First-principles data

## TlHg₂ScF₆ (Pmmm)
r²SCAN+rVV10 results
net spin moment: 0.00 μB/atom

## arsenious oxide (P4₁2₁2)
r²SCAN+D4 results
net spin moment: 0.00 μB/atom

## Ra₂CdH₆ (Fm3̄m)
r²SCAN results
net spin moment: 0.00 μB/atom

## KBeP (P63/mmc)
GGA-PBE results
net spin moment: 0.00 μB/atom